Computed values

At the rigid-ion Morse (force field) level, Ca4ZnO5 (I4/mmm) (uniaxially strained by -1.5% along [001]) shows a total energy per atom referenced to zero strain of 2.511 meV atom⁻¹ and a σ (uniaxial, tension positive) of -4.269 GPa.
At the rev-vdW-DF2 level, HfMoN2 (P-6m2) (pressure: 15 GPa) shows a density of states within about 0.2 eV of the Fermi energy of 0.300 states/eV per atom and a ⟨vF⟩ of 2.546 10⁵ m/s.
At the GGA-PBE level, Zr5CuPb3 (P63/mcm) (+1% biaxial strain in the (10-10) plane, other dimensions held) shows a calculated bandgap energy of 0.00 eV.
At the optB88-vdW level, CdSnO2 (P4/nmm) (pressure: 1.5 GPa) shows a me* of 0.61 m0.